Computed values

[DFT (r2SCAN)] Ti4TaAl5 (space group P4/mmm): volume = 16.1 Å³/atom
[DFT (r2SCAN)] orthorhombic CoAuNa2O4 (space group Amm2) (remark: not the ground state): volume = 13.9 Å³/atom
[r²SCAN+D3(BJ)] trigonal PS2 (space group P-3m1): volume = 17.8 Å³/atom
[HSE06+D3] monoclinic Ge6As4SbP (space group Cm): volume = 24.3 Å³/atom
[DFT (r2SCAN)] orthorhombic BiRuO4 (space group Cmcm): volume = 13.0 Å³/atom
[r²SCAN+D3(BJ)] tetragonal Na2FrAsS4 (space group I-42m): volume = 28.4 Å³/atom
[DFT-PBEsol] rhombohedral Y5CN4 (space group R-3m): volume = 14.6 Å³/atom
[DFT (r2SCAN)] tetragonal Rh2WMg (space group P4/mmm): volume = 14.7 Å³/atom